HSE06 ΔSCF on r²SCAN+rVV10 geometries gives a Hf atom (bonded to 4 Cl, and to 3 O of the surface) of intact adsorbed HfCl4 on hydroxylated monoclinic HfO2(001) surface (7.6 bridging OH/nm²) (θ = 0.95 nm⁻²) (remark: its lab check passed, but had no case like this; partly dissociated, with a bond stretched by over 18%; its calibration, in a metal, may not carry over; less sure for a transition metal in a compound) a binding energy E_b of the hafnium 4f7/2 level with respect to the vacuum level of the surface without adsorbates (calibrated to one measured line) of 21.99 eV.